DFT results

Compound	Symmetry	System	Theory	γ_surf [J/m^2]
gallium oxide (Ga2O3)	R-3m	(0001) face	r²SCAN+rVV10	0.25